PBEsol+SOC predicts that the WCo2Ni (100) surface in I-4m2 (3.5 Å slab) (remark: doubtful) has a work function Φ of 4.80 eV.